First-principles data

| Compound | Symmetry | Theory | Bulk elastic modulus [GPa] |
|---|---|---|---|
| TcPt4 | R-3m | r²SCAN | 281 |